compound & space group & functional & result \\
\hline
HfRhY & C2/m, no. 12 & r²SCAN & μ$_{0M}$ 0.064 T; spin polarization at E$_F$ 5 % \\
PuS$_4$Sr$_2$ & Pbam, no. 55 & r2SCAN+rVV10 & μ$_{0M}$ 0.25 T \\
Ti2NbFe9 & R-3m & r²SCAN & μ$_{0M}$ 1.31 T; spin polarization at E$_F$ 1 % \\
KReH2Br8 & P-1 & r2SCAN+rVV10 & μ$_{0M}$ 0.067 T \\
ScFeP & P21/m & r²SCAN & μ$_{0M}$ 0.54 T; spin polarization at E$_F$ -62 % \\
In$_3$Pt$_2$Ti$_3$ & P$\bar{6}$2m, no. 189 & r²SCAN & μ$_{0M}$ 0.042 T; spin polarization at E$_F$ 15 % \\
Cr$_3$VW$_2$ & P4/mmm, no. 123 & r²SCAN & μ$_{0M}$ 0.11 T; spin polarization at E$_F$ -25 % \\
Cl$_6$KPt & C2/c, no. 15 & r2SCAN+rVV10 & μ$_{0M}$ 0.051 T; spin polarization at E$_F$ -43 % \\